{"compound": "amorphous multicomponent oxide with In, Ga and Zn cations in a mole ratio of 1:3:2", "system": "O atom (bonded to 2 Ga and 1 Zn; 3.72 Å from the defect) at an O vacancy (charge +2; the missing O was bonded to 1 In and 2 Ga; nearest metals Ga at 2.2 Å, In at 2.6 Å, Ga at 3.0 Å, Zn at 3.4 Å and In at 3.5 Å)", "method": "DFT-r2SCAN", "remark": "such values missed their lab check; a learned potential made the glass; includes a lasting rearrangement of the glass", "¹⁷O quadrupole coupling C_Q (eQV_zz/h) [MHz]": 5.11, "electric-field-gradient (EFG) asymmetry η": 0.29}